DFT results

With ωB97X-D3(BJ), we obtain for the gas-phase abstraction Ru(CH2CHCH2)2(cod) + OH → Ru(cyclo[CH2CH2CHCHCH2CHCHCH])(CH2CHCH2)2 + H2O (cod: 1,5-cyclooctadiene) a Ru Hirshfeld charge (first product) of 0.39 e, a length of the newly formed O–H bond in the second product of 0.96 Å, a Mayer bond order of the new O-H bond in the second product of 1.00 and a Hirshfeld charge at the O center of the second product of -0.33 e.